First-principles data

PBEsol gives the (110) surface of Sc4FeGa3 (P4/mmm) (11.3 Å film) a work function of 3.9 eV.
r2SCAN gives the (100) facet of Sr2GdO4 (#55) (6.1-Å-thick slab) a largest spin moment on one atom of 6.784 μB.